DFT (PBEsol) run on tetragonal ScZr4TiSi4 [P4/m] finished: calculated VBM–CBM gap = 0.0 eV
vdW-DF-cx run on trigonal Hf3S2Te4 [P3m1] finished: calculated VBM–CBM gap = 0.0 eV
r²SCAN+SOC run on τ-MnAl [P4/mmm] finished: calculated VBM–CBM gap = 0.0 eV
TASK run on C7H5Br2NO2 [P-1] finished: calculated VBM–CBM gap = 3.2 eV